With r²SCAN + Landauer transport, we obtain for the Ta impurity in a Σ7 [-111](321) symmetric tilt boundary of FCC Rh (substituting for Rh, 1.23 solute atoms per nm²) (remark: this method missed its lab check on pure metals' clean boundaries; may not be converged) a specific resistance added to the clean boundary's of 0.031 fΩ m², a specific resistance of 0.534 fΩ m², a mean electron reflection probability of 55.2 % and a Landauer conductance per area of 1.034 ×10¹⁵ S/m². Calculations on a free-standing wurtzite (P6_3mc) AlN(10-10) slab with 6 cation layers (3×2 cell, bare, doped with 1 In for Al per 92 Å² cell, dopants in the second cation layer) with LDA on r²SCAN+rVV10 geometries (remark: the same calculation in r2SCAN+rVV10 missed its lab check) yield a segregation energy from the film's middle (negative if favorable) of -0.109 eV per In. Calculations on a surface O atom (bonded to Si, and to Hf of the adsorbate; 0.3 Å below the adsorbate-free surface's top heavy atom) beside the adsorbed product of the step O-Hf(OEt)3* → O-HfH(OEt)2* + MeCH=O (earlier: Hf(OEt)4 monomer binds at O-H and loses OEt as EtOH) on α-cristobalite SiO<sub>2</sub>(101) surface with 4.9 single silanol groups per nm² (coverage 0.61 per nm²) with r²SCAN+rVV10 (remark: the product may have lower forms) yield a bond length O-Si of 1.60 Å and a bond length O-Hf (to the adsorbate) of 1.96 Å. Calculations on the decomposition of adsorbed WOF<sub>4</sub> to adsorbed WOF<sub>3</sub> and adsorbed F on silicon-terminated tetragonal WSi<sub>2</sub>(112) with 14.5 extra silicon atoms preadsorbed per square nanometer (1.24 nm² cell) with r²SCAN+rVV10//rev-vdW-DF2 (remark: the same calculation in rev-vdW-DF2 missed its lab check on clean surfaces' barriers; the search may have missed a lower arrangement of the layer; the clean surface's value is doubtful; it binds differently on the clean surface) yield an energy of the transition state less that on the clean surface, both relative to the gas of 0.40 eV. Calculations on an O atom (bonded to 3 Ga; 3.56 Å from the defect) at an O vacancy (charge +2; the missing O was bonded to 2 Ga and 1 Zn; nearest metals Zn at 1.9 Å, Ga at 1.9 Å, Ga at 3.0 Å, Zn at 3.3 Å and Ga at 3.5 Å) in amorphous GaZnO_x (Ga/Zn = 2/1) with LAK on r²SCAN geometries (remark: such values missed their lab check; a learned potential made the glass) yield a quadrupole coupling C_Q of ¹⁷O of 5.20 MHz. With RPBE on r²SCAN geometries, we obtain for Fe at the Si position in pentatitanium trisilicide [P6<sub>3</sub>/mcm] (rich limits set by the pure elements or spontaneous vacancies, ignoring other compounds) (remark: not checked against measurements) a solution energy (Ti-rich, Fe from bulk Fe) of 0.19 eV and a solution energy (Si-rich, Fe from bulk Fe) of 2.19 eV. With DD-RSH-CAM, we obtain for Pd at an interstitial site in ordered In<sub>0.25</sub>Al<sub>0.75</sub>As [P-43m] (an ordered alloy) (remark: a lower state may be missing; less sure for a partly filled d or f shell; this method missed its lab check) a transition level above valence band (+1/0) of 0.17 eV and a transition level below conduction band (+1/0) of 2.08 eV. With r2SCAN meta-GGA, we obtain for H bound to the B vacancy in hafnium diboride [P6/mmm] (remark: not checked against measurements) a log10 of the vacancies per host atom needed to trap half of the H (100 °C) of -27.7, a log10 of the vacancies per host atom needed to trap half of the H (400 °C) of -15.8 and a log10 of the vacancies per host atom needed to trap half of the H (800 °C) of -10.3.